Calculations on interstitial hydrogen (H_i) in ordered Mg0.25Hg0.75S (space group P-43m) (in the growth that favours it most) with r2SCAN+rVV10 with HSE06 band edges yield a formation energy with the Fermi level at midgap of 0.63 eV.
Calculations on nitrogen replacing oxygen (NO) in rooseveltite (bismuth arsenate) (site 4e at 0.36 0.6 0.03, in the growth that favours it most) with r2SCAN with HSE06 band edges yield a formation energy with the Fermi level at midgap of 2.87 eV.